Calculated properties

2D GeSe (monolayer, SnS prototype), at +2% biaxial strain, relaxed from a polar start
functional: r2SCAN
remark: not checked against measurements
lattice constant along the armchair direction: 4.848 angstrom
lattice constant along the zigzag direction: 3.828 angstrom
distance between the top and bottom atomic planes: 2.60 angstrom
armchair-axis polar displacement δ of the metal atoms: 0.708 angstrom
2D in-plane polarisation: 500 pC/m
effective charge per metal atom averaged over the polar displacement: 4.1 e

argutite (germania), arsenic replacing germanium, in its lowest form at each charge
functional: HSE06
remark: not checked against measurements
ε(+1/-1) − E_VBM at ΔV/V = -1.5% (hydrostatic): 3.800 eV
ε(+1/-1) − E_VBM at ΔV/V = +1.5% (hydrostatic): 3.531 eV
ε(+1/-1) − E_VBM at -2% biaxial (001) strain: 3.876 eV
ε(+1/-1) − E_VBM at +2% biaxial (001) strain: 3.524 eV
Fermi level above EV at which the stable charge state changes between +1 and -1, at -1% strain under uniaxial stress along [100]: 3.692 eV
Fermi level above EV at which the stable charge state changes between +1 and -1, at +1% strain under uniaxial stress along [100]: 3.643 eV